Simulation summary

Compound	Space group	Case	Functional	Result
Y2Bi2Se3Te3	Cm	-1.5% biaxial strain in the (100) plane	PBE+D3(BJ)	hole mass (harmonic mean over directions) 0.348 m_e; energy relative to the unstrained cell 3.468 meV/atom; mean in-plane stress, positive in tension -1.218 GPa
Ge5SiN8	Pm, #6	-	mBJ	calculated smallest direct gap 3.770 eV